## monoclinic LaScY<sub>2</sub>O<sub>6</sub> (space group #8)
MACE-MPA-0+D3(BJ) (machine-learned potential) results
remark: doubtful: the cell and its end members may not have kept one structure
energy of mixing from LaYO3 and ScYO3 in the C2/m structure: 29.75 meV/atom